Computed values

InYN2 in #123, neutral Y self-interstitial (Y_i), 32-atom cell | GGA-PBE | largest shift of a host atom 2.822 Å
CoMgO2 in #7, neutral Mg self-interstitial (Mg_i), 32-atom cell | GGA-PBEsol | largest shift of a host atom 2.861 Å